compound  symmetry  theory  remark  formation energy referenced to the Fmm2 phases of HfTa2WSi2 and HfNb2WSi2 [meV per atom]
HfTaNbWSi2  Cm  AM05  doubtful: it includes the strain energy of another functional's geometry  -1.146